Simulation summary

| Compound | Symmetry | Method | Remark | Relative energy E_rel (reference: Cmce structure) [meV/atom] |
|---|---|---|---|---|
| Br | I4/mmm | r²SCAN+D3(BJ) | doubtful | 212.7 |
| CS2 | P63/mmc, no. 194 | PET-OMAD-S (machine-learned potential) | doubtful: it includes the strain energy of another functional's geometry | 1248 |
| CSe2 | Pa-3, no. 205 | r²SCAN+rVV10 | - | 920.5 |